Simulation summary

- Y2Pd4Au3 (space group C2/m): DFT (r2SCAN) electrons per atom (filled shells, Y 4d) 1.9, band centre from the Fermi level (filled shells, Y 4d) -3.11 eV, electrons per atom (filled shells, Pd 4d) 9.4, band centre from the Fermi level (filled shells, Pd 4d) -2.73 eV, electrons per atom (filled shells, Au 5d) 9.7, band centre from the Fermi level (filled shells, Au 5d) -4.58 eV